DFT results

crystal & case & method & remark & result \\
\hline
bare Mo(110) slab & N atom (in C10H24N3W; bonded to C and W, and to Mo of the surface) of reacted W(NtBu)2(NMe2)2 (split into C10H24N3W (on Mo) and C2H6N (on Mo)), surface concentration Γ = 0.65 nm⁻² & RPBE ΔSCF on r2SCAN+rVV10 geometries & not checked against measurements; other products may be lower & core-level N 1s binding-energy shift (relative to N bonded to C and W in gaseous W(NtBu)2(NMe2)2, after adding the adsorbate-free surface's work function) -0.20 eV \\
α-cristobalite SiO2(101) with 4.9 single silanols per nm² & N atom (in C12H33N4Ti; bonded to 2 C and Ti; N-C 1.45 to 1.46 Å, N-Ti 1.90 Å; one of 2 alike) of reacted Ti(NEtMe)4 (turned into C12H33N4Ti (with H from the slab, on O)), coverage 0.61 per nm² & PBEsol ΔSCF on r2SCAN+rVV10 geometries & not checked against measurements; other products may be lower & core-level N 1s binding-energy shift (relative to N bonded to 2 C and Ti in gaseous Ti(NEtMe)4) 0.26 eV \\
clean a-InGaZnO$_4$ slab & N atom (bonded to 2 C and Ta; one of 3 alike) of intact adsorbed Ta(NMe2)5, surface concentration Γ = 0.86 nm⁻² & PBEsol ΔSCF on r2SCAN+rVV10 geometries & not checked against measurements; one small patch, and a learned potential made the glass; partly dissociated, with a bond stretched by over 18%; at best metastable, as a reacted form is lower; a bond of the surface opens & core-level N 1s binding-energy shift relative to N bonded to 2 C and Ta in gaseous Ta(NMe2)5, a mean over 5 such atoms 0.58 eV \\
clean β-Si$_3$N$_4$(0001) slab & N atom (in C6H17N2Si; bonded to 2 C and Si, and to Si of the surface; N-C 1.49 to 1.50 Å, N-Si 2.14 Å, N-surface Si 1.80 Å) of reacted SiMe2(NMe2)2 (split into C6H17N2Si (on N and Si) and H (on N)), surface concentration Γ = 0.67 nm⁻² & HSE06 ΔSCF on r2SCAN+rVV10 geometries & not checked against measurements; the surface is metastable, as it has a lower form; other products may be lower & ΔBE(N 1s) relative to N bonded to 2 C and 1 Si in Me2Si(NMe2)2(g) 1.47 eV \\